First-principles data

crystal & space group & system & method & remark & result \\
\hline
Sc2NdNa3Te6 & C2/m, No. 12 & v_{Te}, 8j position, fractional coordinates 0.25, 0.18, 0.27, at the defect's most favourable allowed chemical potentials & r²SCAN+rVV10 with HSE06 band edges & further charges may be stable & defect formation energy ΔHD,q (q = +2, EF = EV) -0.93 eV; defect formation energy ΔHD,q (q = +1, EF = EV) 0.47 eV; defect formation energy ΔHD,q (q = 0, EF = EV) 1.96 eV \\
MgCd2Se2S & Cmc21 & (310) surface, ending in CdSe over MgCdSeS & r²SCAN+rVV10 & - & position of filled surface states above the valence band edge 0.19 eV; mean tensile surface stress (τ11 + τ22)/2 0.0 N/m \\